DFT results

At the DFT (PBEsol) level, a MnFe6(100) slab (C2/m) (13.1-Å-thick slab) shows a density of states within about 0.2 eV of the Fermi energy of 1.102 states/eV per atom, a DOS spin polarization near E_F of 26.27 % and a maximum local spin moment of 2.689 μ_B.
According to DFT (LDA), the (110) surface of LiRh2As (Fm-3m) (10.3 Å film) has a density of states within about 0.2 eV of the Fermi energy of 0.437 states/eV per atom.
At the rev-vdW-DF2 level, a two-dimensional crystal of TaSnS2Se2 (Pm) (1 ML) shows a density of states within about 0.2 eV of the Fermi energy of 0.393 states/eV per atom.
According to AM05, the (11-20) facet of palladium(II) selenide (PdSe) (P63/mmc) (7.6-Å-thick slab) has a density of states within about 0.2 eV of the Fermi energy of 0.707 states/eV per atom.
According to PBEsol+D3, Al2Cu (C2/m) has a density of states within about 0.2 eV of the Fermi energy of 0.298 states/eV per atom.
According to revPBE, a thin (010)-oriented layer of BaScGeSi (slab thickness of about 8 Å, indexed in the ordered cell, Ge atoms nearest the surface replaced with Al) has a density of states within about 0.2 eV of the Fermi energy of 0.850 states/eV per atom.
According to DFT (LDA), a WSiGe(010) slab (Pmmn) (16.1-Å-thick slab) has a density of states within about 0.2 eV of the Fermi energy of 0.577 states/eV per atom.
According to DFT (LDA), TiMoN2 (P-3m1) (remark: doubtful) has a density of states within about 0.2 eV of the Fermi energy of 0.264 states/eV per atom.